the reaction HCOOH* → COOH* + H* on Mo(110) precovered with 2.3 acac per nm², 1.75 nm² cell, acac: acetylacetonate
functional: harmonic transition-state theory on optB88-vdW//rev-vdW-DF2
remark: the same calculation in rev-vdW-DF2 missed its lab check on clean surfaces' barriers; the layer has a lower arrangement that the search missed; the saddle is mainly another motion than the bond's breaking
log10 of the forward rate constant in s⁻¹ at 200 °C: 11.2
log10 of the forward rate constant in s⁻¹ at 300 °C: 11.5
log10 of the forward rate constant in s⁻¹ at 400 °C: 11.7
lg(k_rev/s⁻¹) at 300 °C, site-normalised, unit coverages: 7.7

CH3CH2OH* → CH3CHOH* + H* on Cp-precovered Rh(111) (1.9 Cp/nm²), simulation cell of 1.57 nm² in the surface plane
functional: harmonic transition-state theory on optB88-vdW//rev-vdW-DF2
remark: the same calculation in rev-vdW-DF2 missed its lab check on clean surfaces' barriers
log10 of the forward rate constant in s⁻¹ at 200 °C: 6.9
log10 of the forward rate constant in s⁻¹ at 300 °C: 8.0
log10 of the forward rate constant in s⁻¹ at 400 °C: 8.7
lg(k_rev/s⁻¹) at 300 °C, site-normalised, unit coverages: 7.1

the reaction Ir(CH2CHCH2)(CO)2* → Ir(CH2CHCH2)(CO)* + CO* on Ir(100)
functional: harmonic transition-state theory on RPBE//rev-vdW-DF2
log10 of the forward rate constant in s⁻¹ at 200 °C: 12.2
log10 of the forward rate constant in s⁻¹ at 300 °C: 12.4
log10 of the forward rate constant in s⁻¹ at 400 °C: 12.4
lg(k_rev/s⁻¹) at 300 °C, site-normalised, unit coverages: 7.6

reaction Ru(C2H5)Cp(CO)2* → Ru(cyclo[CCHCHCHCH])(C2H5)(CO)2* + H* on Ru(10-15) precovered with 4.1 C2H5 per nm², simulation cell of 1.69 nm² in the surface plane
functional: harmonic transition-state theory on RPBE//rev-vdW-DF2
remark: the barrier may be far too high, as the path may not begin at the reactant's lowest pose; may be too fast, as any rise to the separated fragments isn't counted; the reactant is unbound in this method, so this means little
log10 of the forward rate constant in s⁻¹ at 200 °C: -2.8
log10 of the forward rate constant in s⁻¹ at 300 °C: 0.0
log10 of the forward rate constant in s⁻¹ at 400 °C: 1.9